Q: What does r2SCAN meta-GGA give for MnPt2Co3 [C2/m] (remark: doubtful)?
A: The cell volume per atom is 13.3 Å³ per atom.

Q: What does DFT-LDA give for Ba4YAsO8 [Cmmm, orthorhombic]?
A: The computed band-gap energy is 3.11 eV.